film of MnAs (10-10) on MgF2 (100)
functional: r2SCAN+rVV10
remark: this method failed a lab check: work of separation
work of separation: 0.17 J/m²

phosphorus impurity on the Si site at the C49 TiSi2(131)/Si(111) interface, 0.65·10¹⁴ at./cm²
functional: DFT-r2SCAN
remark: the reference site may not be converged; an idealized interface; this method failed its lab check
interfacial segregation energy (Si bulk reference): -1.11 eV
impurity segregation energy at the interface with respect to the C49-TiSi2 bulk: -0.96 eV

film of AlGaN2 (100) on Cu (110)
functional: r2SCAN+rVV10
remark: an idealized interface; this method failed its lab check
inverse areal capacitance of the interface with ions held fixed: -2.1 m²/F
EOT adder in the frozen-ion approximation: -0.7 Å

I4/m Ti5Se4(100) on Pm-3m ScF3(110)
functional: r2SCAN+rVV10 with HSE06 band edges
remark: this method failed a lab check: a barrier's change between two metals on one substrate
Schottky barrier to the conduction band: 1.01 eV
Schottky barrier to the valence band: 7.78 eV

pseudobrookite-type Ta3N5 (110) covered by Mo (110)
functional: r2SCAN+rVV10
interfacial separation: 1.48 Å

interface between RhSi and Si (110), with Te segregated at the interface
functional: DFT-r2SCAN
interfacial energy: 1.25 J/m²

film of Sb (0001) on rhombohedral LaAlO3 (01-12)
functional: r2SCAN+rVV10
closest atomic contact across the interface: 1.99 Å

a-Ca0.7Al0.3O0.84N0.21 on a GaN substrate
functional: r2SCAN with hybrid band edges
remark: a learned potential made the glass
hole barrier height: -0.525 eV

film of trigonal La2O3 (0001) on MoTe2 monolayer
functional: r2SCAN+rVV10
remark: this method missed its lab check
out-of-plane static permittivity of the film's bulk crystal: 24.9
optical dielectric constant of the film's bulk crystal along the film normal: 4.42

film of Ru (10-10) on LaP (100)
functional: r2SCAN+rVV10
remark: this method failed a lab check: work of separation
work of separation: 3.17 J/m²

film of RbCaF3 (100) on Bi12GeO20 (100)
functional: r2SCAN+rVV10
closest atomic contact across the interface: 2.28 Å

interface between NbPd3 and Cd2SeTe (001)
functional: r2SCAN with HSE06 band edges
remark: this method failed its lab check
Schottky barrier to the conduction band: 0.24 eV
Schottky barrier to the valence band: 0.86 eV